First-principles data

Compound  Symmetry  Method  Result
MgO: MgO with 2 B and 1 H added, and 3 Mg removed, in charge state −2, structure ae6e55  -  DFT-r2SCAN  energy from the start 0.08 eV
Hg4In3Ga5S16  I-4, no. 82  G0W0 from r2SCAN  theoretical band gap by G0W0 2.77 eV
KTh2Te6  Amm2, no. 38  DFT-PBE  volume 36.9 Å³/atom
AlN: AlN with 1 C and 2 O added, and 2 N removed, structure 745816  -  Ours   (PBEsol)  energy from the start -0.04 eV